When a Ga atom (bonded to 4 O; to 5 O without the defect; 3.42 Å from the defect) at an O vacancy holding two H (charge +2; as one H on metal and a hydroxyl; the missing O was bonded to 1 In, 1 Ga and 2 Zn; nearest metals Ga at 1.8 Å, In at 2.1 Å, Zn at 2.4 Å, Zn at 2.5 Å and In at 3.5 Å) in a-InGaZnO4 (cooling rate 270 K/ps) is calculated with DFT (r2SCAN) (remark: not checked against measurements; a learned potential made the glass; without the cell's charged background, about 0.2 eV higher per unit of positive charge; with the core hole its sign may differ), the initial-state Ga 1s core-level shift (CLS) from the mean Ga binding energy in the defect-free film is 0.08 eV and the defect-induced initial-state shift in the Ga 1s binding energy of the same atom is 0.03 eV.